Crystal, Case, Functional, Result
"tetragonal (P42/nmc) ZrO2:Al,Cl with Al at a cation-site fraction of 6.25% and Cl at an anion-site fraction of 3.12%", "relaxed lattice parameters and positions (zero stress), one Zr30Al2O62Cl2 SQS, no configurational averaging", r2SCAN+rVV10, mean net Bader charge of Al 2.57 e; mean net Bader charge of Zr 2.69 e; mean net Bader charge of O -1.36 e; mean net Bader charge of Cl -0.76 e
Al/V co-doped orthorhombic Pbcn HfO2 with 6.25% Al and 6.25% V on the cation sites, "relaxed lattice parameters and positions (zero stress), one Hf28Al2V2O64 SQS, no configurational averaging", r2SCAN+rVV10, mean net Bader charge of Al 2.60 e; mean net Bader charge of Hf 2.73 e; mean net Bader charge of V 2.39 e; mean net Bader charge of O -1.35 e
layered hexagonal (held flat) AlN with Y on 33.3% of the cation sites, "clamped to the wurtzite phase's (0001) plane at +2% biaxial strain, one quasi-random Al32Y16N48 cell", r2SCAN+rVV10, mean net Bader charge of Al 2.49 e; mean net Bader charge of Y 1.95 e; mean net Bader charge of N -2.31 e
"layered hexagonal AlN doped with 8.33 cat% Y, held flat", "on a wurtzite-phase (0001) template at +1% epitaxial strain, single quasirandom Al44Y4N48 supercell", r2SCAN+rVV10, mean net Bader charge of Al 2.52 e; mean net Bader charge of Y 1.94 e; mean net Bader charge of N -2.47 e
layered hexagonal (held flat) AlN with Ca on 16.7% of the cation sites and Ti on 16.7% of the cation sites, "clamped to the wurtzite phase's (0001) plane at +2% biaxial strain, one quasi-random Al32Ca8Ti8N48 cell", r2SCAN+rVV10, mean net Bader charge of Al 2.51 e; mean net Bader charge of Ca 1.38 e; mean net Bader charge of Ti 2.03 e; mean net Bader charge of N -2.24 e